Calculated properties

compound & symmetry & system & functional & remark & (−1/−2) level relative to the valence band maximum [eV] & (−1/−2) level's depth below the conduction band minimum [eV] \\
\hline
monoclinic HZO & Pc & Pt replacing Hf, net spin 1 μB at charge -1 and 0 μB at charge -2, in a metastable form at charge -2 & HISS & this method missed its lab check & 3.74 & 2.75 \\